Calculated properties

According to r2SCAN meta-GGA, a silicon-on-aluminum substitution (site 4 of 5) in W-Mo-Al compound WMoAl<sub>10</sub> [#149] (substitution level 1/40) has a near-Fermi-level density of states (DOS, window half-width ≈ 0.4 eV) of 0.191 states/eV per atom. According to vdW-DF-cx, GeSi<sub>3</sub>Ti<sub>4</sub> [#69] has a near-Fermi-level density of states (DOS, window half-width ≈ 0.4 eV) of 0.620 states/eV per atom. According to DFT (PBEsol), a neutral niobium-on-chromium antisite defect in C15 Cr<sub>2</sub>Nb (24-atom simulation cell) (remark: doubtful: the average over energy may be far from the value at the Fermi level itself, and can even change the other way) has a near-Fermi-level density of states (DOS, window half-width ≈ 0.4 eV) of 0.967 states/eV per atom. According to r2SCAN meta-GGA, CN<sub>2</sub>NbTi<sub>2</sub> [#156] has a near-Fermi-level density of states (DOS, window half-width ≈ 0.4 eV) of 0.385 states/eV per atom. According to DFT (PBE), a germanium-on-antimony substitution (next to 1 B and 3 Ga) in BGaSb<sub>2</sub> [#160] (dopant: Ge, 12.5%) (remark: doubtful) has a near-Fermi-level density of states (DOS, window half-width ≈ 0.4 eV) of 0.128 states/eV per atom. At the DFT (PBE) level, a neutral nitrogen interstitial in fcc Al (27-atom simulation cell) (remark: doubtful: the k-mesh, or the interpolation on it, may be too coarse) shows a near-Fermi-level density of states (DOS, window half-width ≈ 0.4 eV) of 0.382 states/eV per atom. At the vdW-DF-cx level, an antimony-on-selenium substitution (next to 3 Ti) in titanium tin selenide TiSnSe<sub>4</sub> [#164] (substitution level 1/16) shows a near-Fermi-level density of states (DOS, window half-width ≈ 0.4 eV) of 0.326 states/eV per atom. According to revTPSS, LiAg3 [Pm-3m] has a near-Fermi-level density of states (DOS, window half-width ≈ 0.4 eV) of 0.296 states/eV per atom.